First-principles data

| Formula | Symmetry | Theory | Formation energy per atom [eV/atom] | observed |
|---|---|---|---|---|
| AuBi | Cmcm, No. 63 | DFT-r2SCAN | 0.00 | - |
| ThPd6Sn | Fm-3m, No. 225 | DFT-r2SCAN | -0.71 | - |
| Ca3LaO4 | Pm-3m, No. 221 | DFT-r2SCAN | -3.08 | - |
| Sr2BiI | I4_1/amd, No. 141 | r2SCAN+rVV10 | -1.48 | - |
| Na4GeTe4 | P-42_1c, No. 114 | r2SCAN+rVV10 | -0.79 | - |
| TiRuGe | Pnma, No. 62 | DFT-r2SCAN | -0.64 | - |
| LiTmZrSe4 | P4_122, No. 91 | r2SCAN+rVV10 | -1.78 | - |
| ReSi | P213 | DFT-r2SCAN | -0.29 | formation enthalpy -10.2 kcal/mol (cubic) |
| Li3Ag4Cd6In7S20 | I-4, No. 82 | DFT-r2SCAN | -0.79 | - |
| La2Sc2SnSiO | C2/m, No. 12 | DFT-r2SCAN | -1.57 | - |
| Ag3Hg(AsO4)Te | P2_13, No. 198 | DFT-r2SCAN | -0.65 | - |
| EuAg15CdIn15Se16S16 | P1, No. 1 | r2SCAN+rVV10 | -0.57 | - |
| Na8SnO6 | R-3, No. 148 | DFT-r2SCAN | -1.53 | - |
| ordered W1.5Mo1.5Te4 | R-3, No. 148 | rev-vdW-DF2 | -0.12 | - |
| Hf2In2N | P-3m1 | DFT-r2SCAN | -0.80 | - |
| LaZnAsTe | P3m1, No. 156 | r2SCAN+rVV10 | -1.11 | - |